Relaxed structures from a DFT study of interstitial Si in Ga3AlAs4 (P-43m)

They can include metastable forms and reference structures, such as a clean host or a free molecule. Learned potentials proposed many of the starting structures, and made any amorphous part.

A periodic cell (Al6As24Ga18Si, charge +1, net moment 1 μB), relaxed in HSE06 with forces of up to 0.14 eV/Å left:
49
Lattice="-5.6712 -5.6712 5.6712 -5.6712 5.6712 5.6712 -5.6712 0 -11.3425" pbc="T T T"
Ga -8.558 -0.208 -8.348
As -7.067 1.417 -7.094
As -9.963 -1.588 -6.964
As -9.977 4.326 -6.953
Al -5.601 -0.017 -5.701
Ga -8.509 2.841 -5.68
Ga -8.403 -2.888 -5.598
Al -11.315 -0.057 -5.642
Al -11.455 -5.515 -5.539
As -6.992 -1.418 -4.255
As -9.877 1.37 -4.263
As -9.835 -4.254 -4.174
As -12.743 4.213 -4.204
As -12.733 -1.422 -4.106
Ga -2.796 -0.091 -2.987
Ga -8.39 0.014 -2.859
Ga -11.274 2.801 -2.839
Ga -11.081 -2.76 -2.651
Ga -14.2 -0.003 -2.708
As -4.136 -1.439 -1.442
As -12.693 1.411 -1.4
As -6.969 1.41 -1.445
As -9.864 4.227 -1.432
As -9.738 -1.31 -1.302
Al -5.524 0.008 -0.06
Ga -8.432 2.796 -0.056
Ga -8.366 -2.833 0.014
Al -11.285 0.022 0.034
As -9.852 -4.259 1.349
As -12.713 -1.432 1.383
As -6.944 -1.375 1.383
As -9.849 1.441 1.401
As -6.997 4.179 1.351
As -4.172 1.429 1.501
Ga -11.29 -2.858 2.753
Ga -5.588 -2.875 2.75
Ga -8.393 0.038 2.763
Ga -11.257 2.835 2.841
Ga -14.091 -0.042 2.86
Ga -5.605 2.891 2.906
As -7.039 -4.334 4.032
As -9.952 -1.304 4.101
As -12.674 1.409 4.242
As -6.999 1.385 4.254
Ga -8.522 -2.81 5.253
Al -11.288 0.01 5.68
Ga -8.415 2.802 5.657
As -9.817 1.378 7.069
Si -7.405 -3.822 7.207

A periodic cell (Al6As24Ga18Si), relaxed in HSE06:
49
Lattice="-5.6712 -5.6712 5.6712 -5.6712 5.6712 5.6712 -5.6712 0 -11.3425" pbc="T T T"
As -7.175 1.335 -7.106
Ga -8.539 -3.013 -5.766
Ga -8.485 2.925 -5.789
Al -11.31 -0.08 -5.668
Al -5.771 -0.047 -5.626
As -6.974 -1.806 -4.367
As -10.066 1.654 -4.404
As -9.927 -4.372 -4.291
As -4.34 1.282 -4.138
Ga -11.389 -3.004 -2.888
Ga -8.468 0.935 -2.834
Ga -11.432 2.949 -2.843
Ga -2.832 -0.026 -2.725
Si -7.769 -1.138 -2.24
As -12.707 1.345 -1.51
As -9.933 -1.732 -1.405
As -4.231 -1.537 -1.445
As -9.97 4.307 -1.403
As -6.947 1.917 -1.261
Al -6.041 -0.251 -0.404
Al -11.224 -0.042 -0.126
Ga -8.549 -3.052 0.13
Ga -8.552 3.038 0.131
As -4.438 1.254 1.231
As -12.697 -1.378 1.318
As -9.744 1.264 1.325
As -7.077 -1.548 1.403
As -1.492 -1.376 1.385
As -7.062 4.329 1.516
Ga -2.972 0.024 2.75
Ga -5.643 -2.909 2.829
Ga -11.212 -2.66 2.777
Ga -14.138 -0.046 2.818
Ga -8.338 -0.05 2.831
Ga -11.153 2.59 2.776
Ga -5.616 2.764 2.753
As -4.234 -1.474 4.234
As -12.736 1.359 4.246
As -7.093 -4.252 4.289
As -9.806 -1.36 4.253
As -6.99 1.395 4.26
Al -5.689 5.612 5.622
Ga -8.569 -2.918 5.707
Al -11.326 -0.048 5.657
Ga -8.482 2.772 5.662
As -7.074 -1.505 7.067
As -9.903 1.368 7.058
Ga -8.468 -0.044 8.425
As -9.929 -1.402 9.824

A periodic cell (Al6As24Ga18Si, charge -1, net moment 1 μB), relaxed in HSE06 with forces of up to 0.10 eV/Å left:
49
Lattice="-5.6712 -5.6712 5.6712 -5.6712 5.6712 5.6712 -5.6712 0 -11.3425" pbc="T T T"
As -7.059 -1.377 -9.948
As -7.118 1.43 -7.066
Ga -8.574 -2.686 -5.768
Al -5.726 -0.015 -5.657
Ga -8.501 2.856 -5.628
Si -10.606 -3.475 -4.711
As -4.217 1.32 -4.285
As -7.137 -1.415 -4.224
As -12.826 -1.298 -4.177
As -9.934 1.421 -4.25
Ga -2.821 -0.05 -2.873
Ga -11.352 2.837 -2.852
Ga -5.708 -2.843 -2.814
Ga -8.54 0.01 -2.807
Ga -5.536 2.687 -2.774
Ga -11.401 -2.7 -2.677
As -4.268 -1.42 -1.428
As -7.092 1.392 -1.385
As -12.788 1.479 -1.415
As -7.078 -4.254 -1.338
As -9.953 -1.325 -1.306
As -9.971 4.165 -1.306
Ga -8.536 -2.824 0.03
Al -5.679 -0.025 -0.002
Al -11.448 0.03 0.091
Ga -8.521 2.772 0.069
As -14.744 0.464 1.02
As -4.245 1.45 1.312
As -7.119 -1.396 1.432
As -7.061 4.211 1.409
As -12.603 -1.597 1.532
As -9.967 1.396 1.479
Ga -2.816 0.103 2.729
Ga -5.693 -2.785 2.849
Ga -5.639 2.785 2.801
Ga -8.53 0.001 2.872
Ga -14 -0.277 3.11
As -4.249 -1.251 4.117
As -7.123 -4.265 4.195
As -4.281 4.214 4.225
As -9.912 -1.429 4.283
As -7.083 1.42 4.257
Al -5.675 -5.642 5.617
Ga -8.437 -2.785 5.676
Al -11.318 0.004 5.711
Al -5.683 -0.003 5.684
Ga -8.492 2.861 5.666
As -9.954 1.489 7.098
Ga -8.586 0.08 8.539

A periodic cell (Al6As24Ga18Si, charge -2), relaxed in HSE06:
49
Lattice="-5.6712 -5.6712 5.6712 -5.6712 5.6712 5.6712 -5.6712 0 -11.3425" pbc="T T T"
As -7.202 0.928 -7.036
Al -11.274 0.223 -5.654
Ga -8.559 -2.842 -5.59
Al -5.633 -0.171 -5.597
As -9.74 1.642 -4.423
As -9.819 -4.587 -4.339
As -4.285 1.422 -4.271
As -7.142 -1.427 -4.156
Si -11.791 -3.877 -3.292
Ga -2.873 -0.011 -2.861
Ga -8.487 0.216 -2.906
Ga -11.314 2.719 -2.898
Ga -5.713 -2.826 -2.769
Ga -11.74 -1.737 -2.426
As -4.272 -1.408 -1.407
As -12.811 1.451 -1.385
As -6.991 1.49 -1.429
As -9.921 4.146 -1.407
As -9.728 -1.093 -1.298
Ga -13.432 -2.375 -0.722
Ga -8.535 -2.819 -0.019
Al -5.675 0.008 -0.003
Ga -8.461 2.814 0.018
Al -11.327 0.103 0.085
As -12.645 -1.445 1.437
As -7.171 -1.355 1.42
As -7.074 4.305 1.369
As -4.236 1.326 1.46
As -9.926 1.514 1.488
Ga -5.675 2.838 2.732
Ga -5.838 -2.818 2.843
Ga -11.193 -2.724 2.918
Ga -3.052 -0.298 2.885
Ga -14.11 -0.163 2.883
Ga -8.607 0.004 2.909
As -4.242 4.186 4.145
As -7.073 1.465 4.168
As -7.098 -4.342 4.255
As -12.792 1.39 4.268
As -9.747 -1.507 4.427
As -4.463 -1.54 4.396
Al -11.289 -0.021 5.592
Ga -8.501 2.814 5.629
Al -5.669 5.499 5.584
Ga -7.827 -3.286 6.359
As -7.266 -0.934 6.944
As -10.074 1.562 7.036
As -7.12 4.182 7.096
Ga -8.726 0.2 8.504

A periodic cell (Al6As24Ga18Si, charge +4), relaxed in DD-RSH-CAM:
49
Lattice="-5.6712 -5.6712 5.6712 -5.6712 5.6712 5.6712 -5.6712 0 -11.3425" pbc="T T T"
Ga -8.434 0.058 -8.377
As -9.863 -1.425 -7.066
As -7.008 1.463 -7.041
Ga -8.43 -2.844 -5.686
Al -11.272 0.004 -5.652
Al -5.618 -0.002 -5.65
Ga -8.426 2.852 -5.604
As -9.867 -4.279 -4.274
As -7.06 -1.393 -4.261
As -9.857 1.407 -4.27
As -12.629 4.31 -4.295
As -12.668 -1.395 -4.212
Ga -2.77 -0.047 -2.968
Ga -11.284 -2.85 -2.83
Ga -14.09 0.044 -2.831
Ga -8.47 -0.015 -2.821
Ga -11.164 2.748 -2.738
As -15.512 -1.375 -1.379
As -9.874 -1.435 -1.428
As -4.24 -1.423 -1.424
As -12.695 1.419 -1.406
As -7.057 1.426 -1.438
As -9.871 4.297 -1.405
Ga -8.479 -2.861 -0.03
Si -16.848 0.008 0.007
Al -11.267 -0.014 -0.016
Al -5.768 0.006 0.018
Al -2.856 0.027 -0.015
Ga -8.474 2.825 -0.028
As -6.999 4.239 1.34
As -9.875 -4.247 1.424
As -12.661 -1.405 1.416
As -7.101 -1.445 1.423
As -9.857 1.408 1.396
As -4.241 1.447 1.45
Ga -5.52 -2.725 2.726
Ga -11.414 2.723 2.711
Ga -11.295 -2.851 2.835
Ga -14.098 -0.046 2.822
Ga -8.489 -0.006 2.828
Ga -5.73 2.956 2.941
As -9.878 -1.435 4.236
As -7.004 1.355 4.226
As -6.939 -4.289 4.29
As -12.719 1.4 4.258
Al -11.26 0.011 5.63
Ga -8.429 2.735 5.617
Ga -8.437 -2.701 5.714
As -9.859 1.405 7.085

A periodic cell (Al6As24Ga18Si, charge +3, net moment 1 μB), relaxed in DD-RSH-CAM:
49
Lattice="-5.6712 -5.6712 5.6712 -5.6712 5.6712 5.6712 -5.6712 0 -11.3425" pbc="T T T"
Ga -8.425 0.054 -8.388
As -9.858 -1.41 -7.07
As -7.001 1.466 -7.045
Ga -8.435 -2.845 -5.691
Al -11.271 0.012 -5.657
Al -5.621 -0.011 -5.656
Ga -8.432 2.848 -5.61
As -9.874 -4.27 -4.267
As -7.043 -1.426 -4.266
As -9.843 1.396 -4.261
As -12.623 4.283 -4.274
As -12.676 -1.383 -4.218
Ga -2.788 -0.021 -2.951
Ga -11.284 -2.833 -2.832
Ga -14.104 0.037 -2.823
Ga -8.443 -0.026 -2.831
Ga -11.179 2.757 -2.766
As -15.533 -1.376 -1.366
As -9.864 -1.428 -1.432
As -4.253 -1.445 -1.443
As -12.693 1.418 -1.41
As -7.047 1.43 -1.441
As -9.873 4.268 -1.399
Ga -8.469 -2.855 -0.03
Si -16.873 0.019 0.013
Al -11.273 -0.017 -0.02
Al -5.74 0.009 0.012
Al -2.851 0.007 -0.008
Ga -8.461 2.824 -0.019
As -9.889 -4.236 1.408
As -12.676 -1.402 1.418
As -7.073 -1.448 1.418
As -9.852 1.395 1.384
As -7.017 4.255 1.37
As -4.237 1.464 1.461
Ga -11.374 2.721 2.729
Ga -11.292 -2.836 2.833
Ga -5.523 -2.748 2.757
Ga -14.118 -0.046 2.832
Ga -8.469 -0.009 2.817
Ga -5.71 2.95 2.925
As -9.878 -1.409 4.234
As -12.725 1.398 4.248
As -7.007 1.366 4.227
As -6.95 -4.26 4.277
Al -11.281 0.009 5.64
Ga -8.439 2.731 5.631
Ga -8.443 -2.704 5.704
As -9.869 1.391 7.086

A periodic cell (Al6As24Ga18Si, charge +2), relaxed in DD-RSH-CAM:
49
Lattice="-5.6712 -5.6712 5.6712 -5.6712 5.6712 5.6712 -5.6712 0 -11.3425" pbc="T T T"
Ga -8.58 -0.198 -8.394
As -7.042 1.41 -7.125
As -9.967 -1.544 -6.985
Al -11.295 -0.005 -5.654
Al -5.579 -0.019 -5.704
Ga -8.473 2.835 -5.678
Ga -8.408 -2.867 -5.644
As -7.012 -1.396 -4.279
As -9.864 1.391 -4.262
As -9.858 -4.269 -4.23
As -12.718 -1.457 -4.237
As -12.709 4.238 -4.246
Si -12.793 -4.12 -4.133
Ga -2.809 -0.038 -2.863
Ga -14.149 -0.004 -2.809
Ga -8.386 0.037 -2.847
Ga -11.265 2.817 -2.834
Ga -11.078 -2.709 -2.696
As -15.543 -1.442 -1.425
As -4.192 -1.433 -1.421
As -12.695 1.403 -1.431
As -6.989 1.431 -1.398
As -9.86 4.228 -1.423
As -9.755 -1.292 -1.306
Ga -8.405 -2.845 0.024
Al -16.936 -0.031 -0.025
Al -11.299 0.04 0.033
Al -5.587 -0.022 -0.027
Ga -8.436 2.833 -0.003
As -9.868 -4.256 1.391
As -12.71 -1.419 1.386
As -7 -1.397 1.419
As -9.868 1.445 1.409
As -4.166 1.417 1.418
As -7.016 4.25 1.41
Ga -5.633 -2.876 2.804
Ga -11.304 -2.848 2.79
Ga -8.43 0.04 2.792
Ga -11.284 2.847 2.824
Ga -5.625 2.836 2.844
Ga -14.105 -0.041 2.863
As -9.969 -1.302 4.145
As -7.052 -4.276 4.236
As -12.704 1.429 4.232
As -7.02 1.398 4.266
Ga -8.582 -2.727 5.47
Al -11.322 0.034 5.676
Ga -8.458 2.819 5.655
As -9.858 1.394 7.08

A periodic cell (Al6As24Ga18Si, charge +1, net moment 1 μB), relaxed in DD-RSH-CAM:
49
Lattice="-5.6712 -5.6712 5.6712 -5.6712 5.6712 5.6712 -5.6712 0 -11.3425" pbc="T T T"
Ga -8.562 -0.207 -8.345
As -7.063 1.411 -7.092
As -9.97 -1.588 -6.958
As -9.981 4.328 -6.948
Al -5.602 -0.016 -5.699
Ga -8.508 2.839 -5.683
Ga -8.402 -2.89 -5.599
Al -11.319 -0.058 -5.641
Al -11.453 -5.517 -5.54
As -6.989 -1.417 -4.257
As -9.881 1.366 -4.267
As -9.842 -4.254 -4.175
As -12.743 4.219 -4.206
As -12.735 -1.427 -4.115
Ga -2.796 -0.093 -2.989
Ga -8.39 0.015 -2.86
Ga -11.274 2.802 -2.842
Ga -14.2 -0.008 -2.709
Ga -11.084 -2.758 -2.647
As -4.137 -1.436 -1.438
As -12.69 1.409 -1.402
As -6.965 1.407 -1.442
As -9.868 4.23 -1.429
As -9.74 -1.303 -1.297
Al -5.52 0.011 -0.06
Ga -8.433 2.795 -0.058
Ga -8.364 -2.832 0.015
Al -11.287 0.025 0.034
As -9.854 -4.26 1.347
As -6.993 4.178 1.347
As -12.712 -1.43 1.379
As -6.938 -1.37 1.38
As -9.853 1.44 1.4
As -4.168 1.43 1.493
Ga -11.29 -2.857 2.754
Ga -5.589 -2.876 2.75
Ga -8.393 0.039 2.763
Ga -11.258 2.836 2.844
Ga -14.093 -0.043 2.86
Ga -5.6 2.891 2.905
As -7.039 -4.337 4.039
As -9.957 -1.296 4.105
As -12.673 1.406 4.244
As -6.994 1.382 4.255
Ga -8.524 -2.807 5.254
Al -11.29 0.013 5.683
Ga -8.413 2.802 5.656
As -9.816 1.375 7.066
Si -7.398 -3.83 7.21

A periodic cell (Al6As24Ga18Si), relaxed in DD-RSH-CAM:
49
Lattice="-5.6712 -5.6712 5.6712 -5.6712 5.6712 5.6712 -5.6712 0 -11.3425" pbc="T T T"
As -9.905 -1.47 -7.106
As -7.176 1.332 -7.105
Ga -8.541 -3.014 -5.766
Ga -8.488 2.924 -5.788
Al -11.312 -0.086 -5.669
Al -5.775 -0.045 -5.627
As -6.975 -1.799 -4.369
As -10.072 1.644 -4.409
As -9.929 -4.376 -4.291
As -4.346 1.277 -4.141
Ga -11.389 -3.004 -2.888
Ga -8.466 0.937 -2.83
Ga -11.431 2.95 -2.844
Ga -2.832 -0.023 -2.722
Si -7.759 -1.143 -2.233
As -12.704 1.344 -1.509
As -9.933 -1.72 -1.412
As -4.233 -1.536 -1.444
As -9.973 4.31 -1.4
As -6.936 1.915 -1.249
Al -6.037 -0.252 -0.4
Al -11.223 -0.04 -0.13
Ga -8.553 -3.05 0.127
Ga -8.554 3.04 0.135
As -4.449 1.245 1.22
As -12.693 -1.376 1.313
As -9.745 1.257 1.321
As -7.074 -1.548 1.399
As -1.491 -1.37 1.382
As -7.058 4.333 1.518
Ga -2.978 0.028 2.746
Ga -5.64 -2.908 2.83
Ga -11.21 -2.659 2.776
Ga -14.135 -0.048 2.819
Ga -8.334 -0.049 2.832
Ga -11.154 2.589 2.774
Ga -5.613 2.761 2.75
As -12.733 1.359 4.25
As -7.089 -4.25 4.294
As -9.806 -1.356 4.257
As -6.985 1.395 4.265
Al -5.689 5.612 5.622
Ga -8.573 -2.92 5.71
Al -11.326 -0.049 5.656
Ga -8.481 2.772 5.663
As -7.073 -1.506 7.065
As -9.906 1.365 7.055
Ga -8.467 -0.044 8.425
As -9.933 -1.399 9.824

A periodic cell (Al6As24Ga18Si, charge -1, net moment 1 μB), relaxed in DD-RSH-CAM:
49
Lattice="-5.6712 -5.6712 5.6712 -5.6712 5.6712 5.6712 -5.6712 0 -11.3425" pbc="T T T"
As -7.057 -1.376 -9.95
As -7.118 1.425 -7.059
Ga -8.572 -2.689 -5.77
Al -11.353 -0.004 -5.658
Al -5.729 -0.016 -5.654
Ga -8.501 2.861 -5.628
Si -10.616 -3.475 -4.718
As -4.218 1.315 -4.289
As -9.934 1.418 -4.255
As -7.137 -1.415 -4.226
As -12.819 -1.297 -4.176
Ga -2.819 -0.054 -2.872
Ga -11.35 2.837 -2.855
Ga -5.708 -2.842 -2.815
Ga -8.54 0.01 -2.808
Ga -5.532 2.686 -2.773
Ga -11.4 -2.702 -2.669
As -4.27 -1.419 -1.425
As -7.091 1.391 -1.384
As -12.783 1.476 -1.415
As -7.076 -4.252 -1.335
As -9.954 -1.318 -1.299
As -9.979 4.168 -1.302
Ga -8.537 -2.822 0.03
Al -5.681 -0.026 -0.004
Al -11.449 0.033 0.093
Ga -8.522 2.773 0.068
As -14.747 0.462 1.011
As -4.247 1.448 1.304
As -7.117 -1.394 1.431
As -7.056 4.212 1.405
As -12.601 -1.591 1.531
As -9.969 1.394 1.478
Ga -2.814 0.105 2.726
Ga -5.639 2.78 2.799
Ga -5.692 -2.785 2.852
Ga -8.53 0.001 2.873
Ga -14.003 -0.275 3.114
As -4.249 -1.247 4.119
As -7.121 -4.266 4.199
As -4.283 4.214 4.224
As -9.915 -1.425 4.288
As -7.08 1.416 4.261
Al -5.676 -5.646 5.615
Ga -8.433 -2.782 5.677
Al -11.319 0.006 5.711
Ga -8.492 2.86 5.665
As -9.957 1.488 7.095
Ga -8.587 0.081 8.54

A periodic cell (Al6As24Ga18Si, charge -2), relaxed in DD-RSH-CAM:
49
Lattice="-5.6712 -5.6712 5.6712 -5.6712 5.6712 5.6712 -5.6712 0 -11.3425" pbc="T T T"
As -7.2 0.926 -7.031
Al -11.265 0.233 -5.66
Ga -8.558 -2.84 -5.588
Al -5.633 -0.174 -5.594
As -9.727 1.658 -4.445
As -9.823 -4.586 -4.337
As -4.29 1.42 -4.277
As -7.141 -1.426 -4.155
Si -11.797 -3.878 -3.291
Ga -2.879 -0.012 -2.864
Ga -8.487 0.226 -2.916
Ga -11.311 2.718 -2.904
Ga -5.715 -2.827 -2.764
Ga -11.743 -1.722 -2.434
As -4.274 -1.408 -1.402
As -12.805 1.446 -1.383
As -6.987 1.487 -1.428
As -9.927 4.142 -1.401
As -9.723 -1.089 -1.299
Ga -13.442 -2.383 -0.707
Ga -8.533 -2.823 -0.023
Al -5.678 0.005 -0.004
Ga -8.46 2.808 0.022
Al -11.326 0.1 0.087
As -12.639 -1.445 1.445
As -7.172 -1.352 1.416
As -7.074 4.311 1.364
As -4.241 1.327 1.451
As -9.929 1.507 1.492
Ga -5.678 2.84 2.725
Ga -5.841 -2.816 2.842
Ga -11.183 -2.725 2.927
Ga -3.057 -0.296 2.883
Ga -14.114 -0.166 2.888
Ga -8.608 -0.003 2.916
As -7.069 1.463 4.165
As -4.25 4.181 4.153
As -7.099 -4.346 4.252
As -12.786 1.38 4.272
As -9.733 -1.52 4.45
As -4.469 -1.54 4.402
Al -11.281 -0.025 5.594
Ga -8.497 2.812 5.629
Al -5.672 5.503 5.585
Ga -7.835 -3.275 6.347
As -7.269 -0.92 6.925
As -10.076 1.561 7.034
As -7.117 4.189 7.095
Ga -8.729 0.196 8.51

A periodic cell (Al6As24Ga18Si), relaxed in HSE06:
49
Lattice="-5.6712 -5.6712 5.6712 -5.6712 5.6712 5.6712 -5.6712 0 -11.3425" pbc="T T T"
As -7.154 -1.411 -9.817
Ga -8.595 -0.139 -8.283
As -7.147 1.434 -7.023
As -10.021 -1.535 -6.898
As -10.146 4.432 -6.824
Al -5.688 0.019 -5.675
Ga -8.627 2.881 -5.684
Ga -8.49 -2.846 -5.521
Al -11.422 -0.053 -5.532
As -7.051 -1.386 -4.201
As -9.945 1.406 -4.213
As -9.917 -4.207 -4.106
As -12.699 -1.298 -3.8
Ga -2.859 -0.161 -3.09
Ga -5.639 -2.808 -2.792
Ga -8.478 0.016 -2.811
Ga -11.352 2.84 -2.806
Ga -11.193 -2.783 -2.568
Ga -14.303 0.052 -2.566
As -7.007 1.431 -1.465
As -4.178 -1.395 -1.423
As -9.928 4.267 -1.409
As -12.766 1.483 -1.321
As -9.802 -1.329 -1.247
Ga -8.479 2.809 -0.098
Ga -8.38 -2.8 0.048
Al -5.525 0.108 -0.021
Al -11.341 0.049 0.057
As -9.899 -4.238 1.342
As -7.014 4.123 1.315
As -12.821 -1.393 1.365
As -6.945 -1.323 1.385
As -9.899 1.506 1.391
As -4.243 1.402 1.688
Ga -11.385 -2.822 2.692
Ga -5.549 -2.815 2.729
Ga -8.428 0.11 2.726
Ga -14.16 -0.003 2.878
Ga -5.652 2.93 2.994
As -6.99 -4.45 3.777
As -10.027 -1.255 3.978
As -12.705 1.412 4.283
As -7.06 1.396 4.301
Ga -8.467 -2.836 4.744
Al -11.29 -0.007 5.695
Ga -8.445 2.844 5.681
Al -6.081 -5.249 5.964
Si -7.755 -3.413 6.813
As -9.819 1.389 7.072

A periodic cell (Al6As24Ga18Si), relaxed in DD-RSH-CAM:
49
Lattice="-5.6712 -5.6712 5.6712 -5.6712 5.6712 5.6712 -5.6712 0 -11.3425" pbc="T T T"
As -7.155 -1.407 -9.819
Ga -8.604 -0.136 -8.286
As -7.147 1.432 -7.026
As -10.028 -1.533 -6.89
As -10.154 4.435 -6.814
Al -5.689 0.022 -5.676
Ga -8.628 2.877 -5.686
Ga -8.487 -2.845 -5.521
Al -11.428 -0.053 -5.531
As -7.046 -1.381 -4.203
As -9.95 1.402 -4.218
As -9.92 -4.209 -4.109
As -12.706 -1.293 -3.806
Ga -2.866 -0.168 -3.093
Ga -5.638 -2.807 -2.789
Ga -8.48 0.015 -2.814
Ga -11.353 2.841 -2.808
Ga -11.194 -2.779 -2.57
Ga -14.31 0.053 -2.562
As -7.004 1.426 -1.466
As -4.182 -1.392 -1.417
As -9.932 4.271 -1.407
As -12.762 1.481 -1.32
As -9.803 -1.322 -1.242
Ga -8.483 2.804 -0.102
Ga -8.376 -2.799 0.049
Al -5.523 0.114 -0.022
Al -11.343 0.05 0.058
As -9.9 -4.237 1.339
As -7.012 4.121 1.307
As -12.82 -1.392 1.361
As -6.94 -1.316 1.383
As -9.904 1.503 1.39
As -4.24 1.414 1.67
Ga -11.382 -2.819 2.696
Ga -5.55 -2.813 2.732
Ga -8.429 0.109 2.728
Ga -14.159 -0.004 2.879
Ga -5.65 2.935 2.991
As -6.979 -4.469 3.777
As -10.028 -1.252 3.992
As -12.7 1.407 4.287
As -7.053 1.393 4.3
Ga -8.459 -2.844 4.746
Al -11.29 -0.006 5.702
Ga -8.442 2.843 5.678
Al -6.071 -5.26 5.959
Si -7.736 -3.422 6.824
As -9.819 1.387 7.07

A periodic cell (Al6As24Ga18Si, charge +3, atomic moments summing to 0.5 μB), relaxed in r2SCAN:
49
Lattice="-5.6712 -5.6712 5.6712 -5.6712 5.6712 5.6712 -5.6712 0 -11.3425" pbc="T T T"
As -7.141 1.398 -7.079
Ga -8.564 -2.703 -5.704
Al -5.73 0 -5.637
Ga -8.573 2.728 -5.624
As -10.048 -4.258 -4.269
As -7.137 -1.418 -4.224
As -9.994 1.365 -4.217
As -4.281 1.389 -4.241
Ga -11.301 2.939 -2.918
Ga -11.485 -2.753 -2.754
Ga -5.718 -2.843 -2.831
Ga -2.892 -0.054 -2.829
Ga -8.54 -0.014 -2.808
Ga -5.636 2.721 -2.733
As -12.769 1.465 -1.461
As -7.126 -4.24 -1.41
As -9.935 -1.454 -1.416
As -4.33 -1.412 -1.417
As -7.157 1.396 -1.385
As -9.986 4.248 -1.371
Ga -8.543 -2.862 0.031
Al -14.155 0.006 0.005
Al -11.266 0.005 -0.006
Al -5.731 -0.019 0.022
Si -0.141 0.012 -0.001
Ga -8.551 2.816 0.02
As -12.755 -1.449 1.45
As -7.148 -1.433 1.435
As -1.487 -1.381 1.379
As -4.311 1.418 1.417
As -7.141 4.256 1.405
As -9.957 1.425 1.451
Ga -5.719 -2.84 2.841
Ga -8.564 -0.029 2.841
Ga -2.905 0.043 2.833
Ga -5.828 2.754 2.768
Ga -14.222 -0.03 2.95
As -4.326 -1.385 4.219
As -7.142 -4.274 4.269
As -9.965 -1.434 4.271
As -7.162 1.394 4.263
As -4.379 4.278 4.275
Ga -8.574 2.843 5.608
Ga -8.573 -2.849 5.695
Al -11.391 -0.014 5.663
Al -5.736 0.008 5.665
As -7.154 -1.415 7.081
As -10 1.469 7.051
Ga -8.585 0.052 8.389

A periodic cell (Al6As24Ga18Si, charge +1, atomic moments summing to 0.6 μB), relaxed in r2SCAN with forces of up to 0.19 eV/Å left:
49
Lattice="-5.6712 -5.6712 5.6712 -5.6712 5.6712 5.6712 -5.6712 0 -11.3425" pbc="T T T"
As -7.08 -1.381 -9.918
As -9.869 -1.437 -7.069
As -7.096 1.389 -7.079
Ga -8.496 -2.934 -5.704
Al -11.311 -0.053 -5.663
Ga -8.446 2.902 -5.717
Al -11.301 5.643 -5.672
Al -5.674 0.015 -5.629
As -9.999 1.576 -4.352
As -6.997 -1.603 -4.301
As -9.879 -4.318 -4.249
As -12.722 -1.461 -4.246
As -4.271 1.33 -4.125
Ga -11.335 -2.935 -2.873
Ga -14.114 -0.02 -2.854
Ga -8.512 0.564 -2.831
Ga -11.354 2.924 -2.804
Ga -2.763 -0.017 -2.743
Si -7.526 -1.367 -1.931
As -15.555 -1.404 -1.451
As -9.916 -1.571 -1.399
As -4.171 -1.481 -1.4
As -12.69 1.394 -1.447
As -9.908 4.291 -1.37
As -6.96 1.705 -1.319
Al -5.739 -0.095 -0.103
Al -11.252 0.012 -0.031
Ga -8.464 2.973 0.092
Ga -8.497 -2.976 0.167
As -12.68 -1.389 1.392
As -9.742 1.318 1.362
As -4.288 1.348 1.356
As -7.031 -1.487 1.458
As -7.019 4.304 1.494
Ga -11.221 -2.702 2.838
Ga -2.857 0.011 2.819
Ga -11.117 2.676 2.803
Ga -5.6 2.804 2.822
Ga -5.597 -2.872 2.871
Ga -14.119 -0.023 2.852
Ga -8.374 -0.033 2.873
As -7.032 -4.252 4.3
As -9.816 -1.376 4.288
As -12.7 1.393 4.271
As -7 1.416 4.278
Ga -8.483 -2.88 5.705
Al -11.274 -0.011 5.702
Ga -8.432 2.802 5.71
As -9.861 1.403 7.106

A periodic cell (Al6As24Ga18Si, charge -1, atomic moments summing to 0.5 μB), relaxed in r2SCAN:
49
Lattice="-5.6712 -5.6712 5.6712 -5.6712 5.6712 5.6712 -5.6712 0 -11.3425" pbc="T T T"
As -7.082 -1.425 -9.864
Ga -8.516 0.009 -8.491
As -7.106 1.399 -7.036
Ga -8.773 -3.068 -5.932
Al -11.356 -0.006 -5.655
Al -5.631 0.018 -5.62
Ga -8.517 2.844 -5.644
As -6.705 -2.295 -5.196
As -10 -4.299 -4.237
As -9.974 1.453 -4.239
Si -6.65 -0.75 -3.49
Ga -11.379 -2.854 -2.803
Ga -2.85 0.031 -2.815
Ga -11.351 2.846 -2.771
Ga -5.694 2.824 -2.818
Ga -5.578 -2.76 -2.686
Ga -8.651 0.09 -2.718
As -12.843 1.245 -1.598
As -7.096 -4.202 -1.422
As -10.006 -1.407 -1.363
As -9.879 4.324 -1.419
As -4.126 -1.395 -1.276
As -7.149 1.519 -1.313
Ga -8.487 -2.762 0.004
Al -0.042 -0.03 0.011
Al -11.401 0.059 0.011
Al -5.662 0.053 -0.009
Ga -8.524 2.929 0.079
As -9.872 -4.179 1.408
As -12.751 -1.406 1.417
As -7.072 -1.358 1.393
As -4.256 1.441 1.436
As -9.937 1.451 1.46
As -7.083 4.307 1.47
Ga -5.715 -2.834 2.782
Ga -14.145 0.023 2.818
Ga -8.517 0.005 2.823
Ga -5.695 2.83 2.858
As -7.085 -4.254 4.244
As -9.938 -1.411 4.248
As -4.344 -1.4 4.185
As -7.098 1.395 4.272
As -4.276 4.238 4.261
Ga -8.527 -2.864 5.631
Al -11.374 0.013 5.647
Ga -8.441 2.814 5.758
As -7.087 -1.503 7.025
As -9.95 1.396 7.068
Ga -8.561 -0.139 8.372
